Computed values

Q: What does transition-state theory on optB88-vdW//r²SCAN+rVV10 give for HfCl4 adsorbed on amorphous Si₃N₄ surface with 4.3 F atoms and 4.3 NH groups per nm² (at a gas pressure of 10 Pa, in a 1.16 nm² simulation cell) (remark: not checked against measurements; one patch of a glass that a learned potential made; the slab has a lower form)?
A: The log10(equilibrium coverage) of the molecularly adsorbed species at 250 °C, as a fraction of sites and with reactions neglected is -4.3.

Q: What does transition-state theory on rev-vdW-DF2//r²SCAN+rVV10 give for (ethylcyclopentadienyl)(pyrrolyl)ruthenium adsorbed on a full inhibitor layer of acetic acid (bound by AcOH + OH* → C2H3O2* + H2O; 3.4 per nm²), less one molecule per cell, on amorphous SiO₂ with 4.1 OH/nm² (at a gas pressure of 10 Pa, in a 1.45 nm² simulation cell) (remark: not checked against measurements; one patch of a glass that a learned potential made; the slab has a lower form; with estimated vibrations)?
A: The log10(equilibrium coverage) of the molecularly adsorbed species at 250 °C, as a fraction of sites and with reactions neglected is -5.0.

Task: estimate the transition-state theory on rev-vdW-DF2//r²SCAN+rVV10 result for MoCl5 adsorbed on a full inhibitor layer of butyltrihydroxysilane (bound by Si(nBu)(OH)3 → SiC4H11O3* + ½ H2; 5.6 per nm²) on clean TiN(100) surface (at a gas pressure of 10 Pa, in a 1.78 nm² simulation cell) (remark: not checked against measurements; its electronic state is in doubt; the adsorbed precursor is ionized, so this holds only at about one per cell; with estimated vibrations).
Answer: log10(equilibrium coverage) of the molecularly adsorbed species at 400 °C, as a fraction of sites and with reactions neglected -8.3

Q: What does transition-state theory on r²SCAN+rVV10 give for HfCl4 adsorbed on a full inhibitor layer of benzotriazole (bound by benzotriazole → C6H5N3*; 1.9 per nm²), less one molecule per cell, on bare Ru(0001) (1.57 nm² cell, gas at 10 Pa) (remark: not checked against measurements; with estimated vibrations)?
A: The log10(equilibrium coverage) of the molecularly adsorbed species at 250 °C, as a fraction of sites and with reactions neglected is 0.0.